DFT results

Calculations on amorphous Si40Ge28W24Ti8 oxide with r2SCAN+rVV10 (remark: a learned potential made the glass) yield a density of 3.62 g/cc.